Computed values

ScF$_3$(100) surface at its five-coordinated site, ligand transfer F* + Zn(CH3)2 → CH3* + ZnF(CH3), which hands CH3 to a top Sc atom (originally bonded to 5 F), 1.62 nm² surface cell
functional: ωB97M-V//r2SCAN+rVV10
remark: not checked against measurements
adsorption energy of the reactant in the initial state, negative when bound: -1.27 eV
energy of reaction from isolated reactants to desorbed products, with the surface in its most stable structure found: 1.73 eV

hydroxylated α-cristobalite SiO$_2$(101) (single silanols, 4.9 OH/nm²), reaction Y-O-H* + GaMe3 → Y-O-GaMe2* + CH4 (next cycle's ligand exchange; following O-H* + YCp3 → O-Y(C5H5)2* + CpH and then O-Y(C5H5)2* + H2O → O-Y(C5H5)(OH)* + CpH and then O-Y(C5H5)(OH)* + H2O → O-Y(OH)2* + CpH; the grafted Y is bonded to three O and one OH of the surface), 1.63 nm² supercell
functional: rev-vdW-DF2//r2SCAN+rVV10
remark: not checked against measurements; a surface group had already gained or lost an atom, unlike in the equation; the starting fragment isn't quite the equation's
pre-reaction adsorption energy (negative = energetically favorable): -1.21 eV
final-state energy with the by-product desorbed, referenced to the isolated reactants: -1.39 eV
energy change on going from infinitely separated reactants to surface-bound products, before any desorb: -1.46 eV
desorption energy of the gaseous byproduct: 0.07 eV

bare Ge(100), with buckled dimers (p(2×2)), reaction H2 → H* + H* (dissociative adsorption), 1.28 nm² cell
functional: r2SCAN+rVV10
remark: not checked against measurements
ΔE$_{ads}$ before reaction (negative if bound): -0.06 eV
E(product) − E(separated reactants): -1.03 eV
E$_{rxn}$ at the most stable site found (product vs. separated reactants): -1.25 eV

bare α-Al2O3(0001), reaction SiH4 → SiH3* + H* (dissociative adsorption), 1.37 nm² supercell
functional: HSE06-D3(BJ)//r2SCAN+rVV10
remark: not checked against measurements
pre-reaction adsorption energy (negative = energetically favorable): -0.64 eV
reaction energy from infinitely separated reactants to the product, best site found: -1.17 eV

Si$_{0.5}$Ge$_{0.5}$(100)-(2×1) slab with every dimer atom bonded to a single Cl, etch step (*Ge)(*Si)SiCl2 + Cl(g) → (*Ge)SiCl3 + *Si• (Cl• breaking the Si-Si back bond; once the site has reacted with 1 Cl2), 1.22 nm² surface cell
functional: HSE06-D3(BJ)//r2SCAN+rVV10 with a CCSD(T) cluster correction
remark: not checked against measurements; includes the strain of a crowded layer; one random arrangement of the alloy; without the halogen atom's spin-orbit coupling
adsorption energy of the reactant in the initial state, negative when bound: -0.22 eV

H-Si(110) surface with each top Si atom singly terminated, etch step (*Si)(*SiH)2Si• + XeF2(g) → (*Si)(*SiH)2SiF + XeF(g) (the dangling bond taking F from XeF2), 1.25 nm² surface cell
functional: rev-vdW-DF2//r2SCAN+rVV10
remark: not checked against measurements
energy of adsorption before reaction (negative = favourable): -0.32 eV

fivefold-coordinated site on the α-AlF$_3$ (01-12) surface, ligand transfer F* + SiCl4 → Cl* + SiFCl3, which hands Cl to a top Al atom (originally bonded to 5 F; already with 1 Cl in place of as many F), 1.92 nm² surface cell
functional: r2SCAN+rVV10
remark: not checked against measurements
adsorption energy of the reactant in the initial state, negative when bound: -0.70 eV

clean monoclinic ZrO$_2$(-111) surface, etch step NF3(g) → 2 F (each on 1 Zr) + F (on 2 Zr) + N (on 1 O), which forms NO, with the surface's Zr-O and Zr-O parted, where the NO is held as a cation (NF3 breaking its N-F bond), 1.33 nm² surface cell
functional: rev-vdW-DF2//r2SCAN+rVV10
remark: not checked against measurements
adsorption energy of the reactant in the initial state, negative when bound: -0.33 eV
energy of the product relative to the separated reactants: -5.13 eV

4H-SiC(0001), with one H on each top Si atom, etch step (*C)3Si• + NF3(g) → (*C)3SiF + NF2(g) (the dangling bond taking F from NF3), 0.98 nm² cell
functional: HSE06-D3(BJ)//r2SCAN+rVV10
remark: not checked against measurements; on the hexagonally stacked one of this polytype's two terraces
energy of adsorption before reaction (negative = favourable): -0.13 eV
ΣE(isolated products) − ΣE(isolated reactants): -4.07 eV
final-state energy relative to the separated reactants (products still adsorbed): -4.18 eV
desorption energy E$_{des}$ of the volatile product: 0.11 eV

fluorinated rutile GeO2(110), with 5.6 terminal F and 5.6 bridging F per nm², etch step *GeF + HF(g) → *GeF-F + H (on 1 O) (HF splitting its H-F bond), 1.07 nm² cell
functional: r2SCAN+rVV10
remark: not checked against measurements; sensitive to the slab's thickness
energy of adsorption before reaction (negative = favourable): -0.36 eV

otherwise clean GaN(11-20), reaction H2O(g) + Cl* → OH* + HCl(g) (exchange with a surface group; the molecule's H atom bonds to the surface group's Cl atom, and the rest of the molecule stays on the surface) at a surface Ga atom, a neighbouring N bears H, 1.14 nm² cell
functional: r2SCAN+rVV10
remark: not checked against measurements
pre-reaction adsorption energy (negative = energetically favorable): -1.75 eV
final-state energy with the by-product desorbed, referenced to the isolated reactants: 0.59 eV

otherwise H-covered Si0.75Ge0.25(001)-2×1, reaction Ge2H6(g) → GeH3* + GeH3* (dissociative adsorption) at the two atoms of one dimer (bare Si and bare Si), 2.41 nm² cell
functional: HSE06-D3(BJ)//r2SCAN+rVV10 with a ωB97M-V cluster correction
remark: not checked against measurements; one random arrangement of the alloy
ΔE$_{ads}$ before reaction (negative if bound): -0.63 eV

amorphous Si$_3$N$_4$ functionalized with NH$_2$ (4.3/nm²) and NH (4.3/nm²), etch step (*N)2(*NH)SiF + HF(g) → (*N)(*NH)SiF2 + *NH (HF breaking the Si-N back bond (to *N), with a neighbouring group of the surface as the proton's relay), Si site with initial bond lengths Si-F 1.61 Å and Si-N 1.70, 1.78, 1.82 Å, breaking the 1.82 Å bond, 1.16 nm² cell
functional: RPBE//r2SCAN+rVV10
remark: not checked against measurements; one patch of a glass that a learned potential made; one site of one small amorphous model; the surface is metastable, as it has a lower form
energy of adsorption before reaction (negative = favourable): -0.34 eV
reaction energy E$_{rxn}$ of product formation at the best site located, referenced to infinitely separated reactants: -1.71 eV

bare TiO$_2$-terminated tetragonal SrTiO$_3$(001), etch step *TiBr + HBr(g) → *TiBr-Br + H (on 1 O) (HBr splitting its H-Br bond; once the site has reacted with 1 HBr), 1.21 nm² surface cell
functional: RPBE//r2SCAN+rVV10
remark: not checked against measurements
adsorption energy of the reactant in the initial state, negative when bound: -0.04 eV

adsorbate-free GaAs(001)-β2(2×4), reaction H2O(g) → OH* + H* (dissociative adsorption; OH goes to the Ga atom and H to the As atom) at a threefold atom at the trench's edge and the dimer atom that it bears (bare Ga and bare As), 2.55 nm² surface cell
functional: HSE06-D3(BJ)//r2SCAN+rVV10
remark: not checked against measurements
ΔE$_{ads}$ before reaction (negative if bound): -0.83 eV
E(product) − E(separated reactants): -0.56 eV

bare InAs(110) surface, reaction Ga(C2H5)3(g) → Ga(C2H5)2* + C2H5* (dissociative adsorption; Ga(C2H5)2 goes to the As atom and C2H5 to the In atom) at two bonded surface atoms (bare In and bare As), 1.57 nm² surface cell
functional: HSE06-D3(BJ)//r2SCAN+rVV10
remark: not checked against measurements
ΔE$_{ads}$ before reaction (negative if bound): -1.54 eV
E(product) − E(separated reactants): -1.64 eV

H-terminated Ge(001)-(2×1), reaction SiHCl3(g) + H* → SiHCl2* + HCl(g) (exchange with a surface group; the molecule's Si atom gives one of its own H atoms to the leaving group, and takes the surface's) at a surface Sn atom next to Ge, 2.56 nm² surface cell
functional: ωB97M-V//r2SCAN+rVV10 with a CCSD(T) cluster correction
remark: not checked against measurements
ΔE$_{ads}$ before reaction (negative if bound): -0.39 eV
energy change on going from the separated reactants to the separated products: 0.31 eV
reaction energy excluding product desorption (separated reactants to adsorbed products): 0.18 eV
desorption energy E$_{des}$ (gaseous product): 0.12 eV

bixbyite Y$_2$O$_3$(111) with a bridging hydroxyl coverage of 3.1 OH/nm², reaction O-H* + SiH3(NiPr2) → O-SiH3* + HNiPr2 (first ligand exchange), 1.94 nm² surface cell
functional: RPBE//r2SCAN+rVV10
remark: not checked against measurements
ΔE$_{ads}$ before reaction (negative if bound): 0.32 eV
energy change on going from the separated reactants to the separated products: 0.37 eV
E$_{rxn}$ at the most stable site found (separated products vs. separated reactants): -0.83 eV
reaction energy excluding product desorption (separated reactants to adsorbed products): 0.50 eV
desorption energy E$_{des}$ (gaseous product): -0.13 eV

strained Si$_{0.25}$Ge$_{0.75}$(001)-(2×1):H, lattice-matched in plane to Si (−3.0%), with the reaction site excluded from the H coverage, reaction B2H6(g) → BH3* + BH3(g) (dissociative adsorption) at the two atoms of one dimer (bare Si and bare Si), 2.36 nm² surface cell
functional: rev-vdW-DF2//r2SCAN+rVV10
remark: not checked against measurements; one random arrangement of the alloy
ΔE$_{ads}$ before reaction (negative if bound): -0.27 eV
energy change on going from the separated reactants to the separated products: 0.12 eV

clean (110) surface of InP, reaction H2O(g) → OH* + H* (dissociative adsorption; OH goes to the In atom and H to the P atom) at two top atoms that face each other across a trough (bare In and bare P), 1.47 nm² supercell
functional: r2SCAN+rVV10
remark: not checked against measurements
pre-reaction adsorption energy (negative = energetically favorable): -0.99 eV
E(product) − E(separated reactants): -0.26 eV

bare TiN film surface, (100) orientation, reaction Si(OEt)4 → Si(OEt)3* + OEt* (dissociative adsorption), 1.16 nm² surface cell
functional: RPBE//r2SCAN+rVV10
remark: not checked against measurements
ΔE$_{ads}$ before reaction (negative if bound): 0.52 eV
E(product) − E(separated reactants): 0.63 eV

bare AlSb(110) surface, reaction AsH3(g) → AsH2* + H* (dissociative adsorption; AsH2 goes to the Al atom and H to the Sb atom) at two bonded surface atoms (bare Al and bare Sb), 1.61 nm² surface cell
functional: ωB97M-V//r2SCAN+rVV10
remark: not checked against measurements
ΔE$_{ads}$ before reaction (negative if bound): -0.82 eV
E(product) − E(separated reactants): -0.37 eV
E$_{rxn}$ at the most stable site found (product vs. separated reactants): -0.81 eV

ZnF$_2$(110) surface, ligand transfer F* + SiCl3(CH3) → Cl* + SiFCl2(CH3), which hands Cl to a top Zn atom (originally bonded to 5 F), 1.65 nm² surface cell
functional: ωB97M-V//r2SCAN+rVV10
remark: not checked against measurements
adsorption energy of the reactant in the initial state, negative when bound: -0.95 eV
energy change of reaction, separated reactants to products after desorption: -0.79 eV
E(adsorbed products) − E(separated reactants): -1.23 eV
desorption energy of the product molecule: 0.44 eV

hydroxylated β-Ga2O3(010), with 5.8 terminal OH and 5.8 bridging OH per nm², reaction O-H* + GaI3 → O-GaI2* + HI (first ligand exchange), 1.37 nm² cell
functional: r2SCAN+rVV10
remark: not checked against measurements
ΔE$_{ads}$ before reaction (negative if bound): -1.78 eV
energy change on going from the separated reactants to the separated products: -1.05 eV
reaction energy excluding product desorption (separated reactants to adsorbed products): -1.10 eV
desorption energy E$_{des}$ (gaseous product): 0.06 eV

mono-H-terminated diamond(100)-(2×1) with one H per dimer atom, etch step (*C)2(*CH)CH + CH3(g) → (*C)2(*CH)C• + CH4(g) (CH3• taking H), 1.01 nm² surface cell
functional: rev-vdW-DF2//r2SCAN+rVV10
remark: not checked against measurements
energy of adsorption before reaction (negative = favourable): -0.12 eV
ΣE(isolated products) − ΣE(isolated reactants): -0.14 eV
final-state energy relative to the separated reactants (products still adsorbed): -0.28 eV
desorption energy E$_{des}$ of the volatile product: 0.14 eV

H-covered AlN(000-1), reaction GeH4(g) + H* → GeH3* + H2(g) (exchange with a surface group; the molecule's Ge atom gives one of its own H atoms to the leaving group, and takes the surface's) at a surface N atom, H on three of every four top atoms, 1.00 nm² cell
functional: r2SCAN+rVV10
remark: not checked against measurements
pre-reaction adsorption energy (negative = energetically favorable): -0.31 eV
final-state energy with the by-product desorbed, referenced to the isolated reactants: 0.01 eV
energy change on going from infinitely separated reactants to surface-bound products, before any desorb: -0.09 eV
desorption energy of the gaseous byproduct: 0.10 eV

hydroxylated rutile-phase SnO$_2$(110) bearing 4.7 terminal and 4.7 bridging OH groups per nm², reaction O-H* + SnMe(NMe2)3 → O-SnMe(NMe2)2* + HNMe2 (first ligand exchange), 1.29 nm² surface cell
functional: r2SCAN+rVV10
remark: not checked against measurements; sensitive to the slab's thickness
ΔE$_{ads}$ before reaction (negative if bound): -1.08 eV
energy change on going from the separated reactants to the separated products: -1.15 eV
E$_{rxn}$ at the most stable site found (separated products vs. separated reactants): -1.31 eV
reaction energy excluding product desorption (separated reactants to adsorbed products): -1.81 eV
desorption energy E$_{des}$ (gaseous product): 0.66 eV

MgO(100) (clean surface), etch step SF4(g) → F (on 1 Mg) + SF3 (on 2 Mg and 1 O), with the surface's Mg-O parted (SF4 breaking its S-F bond), 1.41 nm² surface cell
functional: HSE06-D3(BJ)//r2SCAN+rVV10
remark: not checked against measurements; the adsorbed state is a chemically bound adduct; the path starts from an adduct
energy of adsorption before reaction (negative = favourable): -1.34 eV

fluorinated ZnO(10-10) in the wurtzite structure, 11.9×10¹⁴ F/cm², ligand transfer F* + Htfac → tfac* + HF (tfac = trifluoroacetylacetonate), which hands tfac to a top Zn atom (originally bonded to 4 F and 1 O), 1.34 nm² surface cell
functional: r2SCAN+rVV10
remark: not checked against measurements; the surface is metastable, as it has a lower form
adsorption energy of the reactant in the initial state, negative when bound: -1.12 eV
energy change of reaction, separated reactants to products after desorption: -0.40 eV
E(adsorbed products) − E(separated reactants): -0.85 eV
desorption energy of the product molecule: 0.45 eV
energy of reaction from isolated reactants to desorbed products, with the surface in its most stable structure found: -0.51 eV

NiF$_2$(110) surface, ligand transfer F* + AlCl(CH3)2 → Cl* + AlF(CH3)2, which hands Cl to a top Ni atom (originally bonded to 5 F), 1.20 nm² surface cell
functional: RPBE//r2SCAN+rVV10
remark: not checked against measurements
adsorption energy of the reactant in the initial state, negative when bound: -0.60 eV

a-AlOF, ligand transfer F* + Si(CH3)3(NMe2) → NMe2* + SiF(CH3)3, which hands NMe2 to a top Al atom (originally bonded to 4 F and 2 O), 1.39 nm² surface cell
functional: RPBE//r2SCAN+rVV10
remark: not checked against measurements; one site of one small amorphous model; the starting site has a lower form
adsorption energy of the reactant in the initial state, negative when bound: 0.38 eV
energy change of reaction, separated reactants to products after desorption: 0.07 eV
E(adsorbed products) − E(separated reactants): -0.02 eV
desorption energy of the product molecule: 0.09 eV

InF$_3$(01-12) surface, ligand transfer F* + Zn(CH3)2 → CH3* + ZnF(CH3), which hands CH3 to a top In atom (originally bonded to 6 F), 1.17 nm² surface cell
functional: ωB97M-V//r2SCAN+rVV10
remark: not checked against measurements
adsorption energy of the reactant in the initial state, negative when bound: -0.36 eV
E(adsorbed products) − E(separated reactants): -1.31 eV
energy of reaction from isolated reactants to desorbed products, with the surface in its most stable structure found: 0.49 eV